HSE06 gives an Si2N• center near the Si3N4/Si(001) interface (0.7 Å into the Si from interface 1) (remark: one site in one model) a M_tot (spin) for charge state +1 of 0.00 μB, a nearest-neighbor distance of the N atom, to Si, charge state +1 of 1.675 Å and an IAO charge on the nitrogen atom (q = +1) of -1.02 e.
rev-vdW-DF2 gives the reaction MoO2Br2* → MoO2Br* + Br* on Mo(110) precovered with 3.6 C2H5 per nm² (1.12 nm² cell) (remark: this method missed its lab check on clean surfaces' barriers; the layer rearranges into a higher form than its reference, and a lower one may exist; the barrier may be too high, as the path starts above the reactants' lowest state; the saddle has no imaginary mode on a rigid slab) an activation barrier relative to the adsorbed reactant of 0.83 eV.
PBE0-D3(BJ)//ωB97X-D3(BJ) predicts that the gas-phase dissociative ionization e⁻ + WCl5(NCMe) → WCl4(NCMe)⁺ + Cl + 2 e⁻ (NCMe: acetonitrile) (remark: not checked against measurements) has a thermochemical threshold at 0 K of 9.90 eV.
HSE06 on r2SCAN geometries predicts that Sn substituting for Ga at a c-type threading screw dislocation (TSD) in hexagonal GaN [P63mc, No. 186] (Burgers vector [0001], line along [0001], lowest core structure found, one defect per 10.4 Å of line) (remark: not checked against measurements) has an equilibrium charge state q at the dislocation core for E_F = E_VBM + E_g/2 of 1 e, a lowest-formation-energy charge state in the bulk crystal, E_F at midgap of 1 e and a Fermi level above the bulk VBM at which the defect at the core changes between charge states +1 and -1 of 2.49 eV.